Calculated properties

compound	symmetry	system	functional	remark	result
zincblende indium monophosphide	-	arsenic-on-indium substitution (As$_{\mathrm{In}}$), charge state +2	DFT-HSE06	-	isotropic on-site force constant of As 12.1 eV/Å²
cubic boron monoarsenide	#216	-	DFT-r2SCAN	-	isotropic on-site force constant of As 20.2 eV/Å²
wurtzite gallium mononitride	#186	arsenic-on-gallium substitution (As$_{\mathrm{Ga}}$), charge state +2	DFT-r2SCAN	-	smallest eigenvalue of the on-site force-constant matrix of As 31.7 eV/Å²; intermediate principal value of the onsite force-constant tensor Φ$_{ii}$ of the arsenic atom 32.8 eV/Å²; maximum principal value of the onsite force-constant tensor Φ$_{ii}$ of the arsenic atom 32.8 eV/Å²
3C-SiC	F-43m	interstitial As, charge +5	DFT-HSE06	-	smallest eigenvalue of the on-site force-constant matrix of As 29.3 eV/Å²; intermediate principal value of the onsite force-constant tensor Φ$_{ii}$ of the arsenic atom 29.3 eV/Å²; maximum principal value of the onsite force-constant tensor Φ$_{ii}$ of the arsenic atom 31.0 eV/Å²
c-boron nitride	-	arsenic-on-nitrogen substitution (As$_{\mathrm{N}}$), neutral charge state	DFT-r2SCAN	-	isotropic on-site force constant of As 51.4 eV/Å²
IGZO	#160	arsenic-on-gallium substitution (As$_{\mathrm{Ga}}$), ordered cell, neutral defect	DFT-PBEsol	-	smallest eigenvalue of the on-site force-constant matrix of As 12.7 eV/Å²; intermediate principal value of the onsite force-constant tensor Φ$_{ii}$ of the arsenic atom 14.4 eV/Å²; maximum principal value of the onsite force-constant tensor Φ$_{ii}$ of the arsenic atom 15.1 eV/Å²
wurtzite aluminium nitride	#186	arsenic-on-aluminum substitution (As$_{\mathrm{Al}}$), neutral charge state	DFT-r2SCAN	-	smallest eigenvalue of the on-site force-constant matrix of As 16.3 eV/Å²; intermediate principal value of the onsite force-constant tensor Φ$_{ii}$ of the arsenic atom 16.3 eV/Å²; maximum principal value of the onsite force-constant tensor Φ$_{ii}$ of the arsenic atom 21.0 eV/Å²
corundum-type gallium sesquioxide	-	arsenic-on-oxygen substitution (As$_{\mathrm{O}}$), charge state -1	DFT-HSE06	-	smallest eigenvalue of the on-site force-constant matrix of As 14.2 eV/Å²; intermediate principal value of the onsite force-constant tensor Φ$_{ii}$ of the arsenic atom 27.2 eV/Å²; maximum principal value of the onsite force-constant tensor Φ$_{ii}$ of the arsenic atom 34.2 eV/Å²
monoclinic hafnium(IV) oxide	#14	arsenic-on-hafnium substitution (As$_{\mathrm{Hf}}$), charge state -1	DFT-HSE06	-	smallest eigenvalue of the on-site force-constant matrix of As 18.8 eV/Å²; intermediate principal value of the onsite force-constant tensor Φ$_{ii}$ of the arsenic atom 21.7 eV/Å²; maximum principal value of the onsite force-constant tensor Φ$_{ii}$ of the arsenic atom 25.6 eV/Å²
β-Si3N4	P63/m	As on N's site, 6h N site, neutral, As relaxed off the site	DFT-HSE06	its small supercell probably lowers the symmetry	smallest eigenvalue of the on-site force-constant matrix of As 9.9 eV/Å²; intermediate principal value of the onsite force-constant tensor Φ$_{ii}$ of the arsenic atom 23.2 eV/Å²; maximum principal value of the onsite force-constant tensor Φ$_{ii}$ of the arsenic atom 34.9 eV/Å²
α-aluminum(III) oxide	-	arsenic-on-oxygen substitution (As$_{\mathrm{O}}$), net charge +5, off-centre As in the optimised geometry, akin to an interstitial with an adjacent vacancy	DFT-HSE06	its small supercell probably lowers the symmetry; rough, as an atom is too loosely held to be harmonic	smallest eigenvalue of the on-site force-constant matrix of As 6.5 eV/Å²; intermediate principal value of the onsite force-constant tensor Φ$_{ii}$ of the arsenic atom 35.9 eV/Å²; maximum principal value of the onsite force-constant tensor Φ$_{ii}$ of the arsenic atom 38.8 eV/Å²
rutile germanium(IV) oxide	-	arsenic-on-germanium substitution (As$_{\mathrm{Ge}}$), charge state +1	DFT-PBEsol	-	smallest eigenvalue of the on-site force-constant matrix of As 26.0 eV/Å²; intermediate principal value of the onsite force-constant tensor Φ$_{ii}$ of the arsenic atom 29.0 eV/Å²; maximum principal value of the onsite force-constant tensor Φ$_{ii}$ of the arsenic atom 41.1 eV/Å²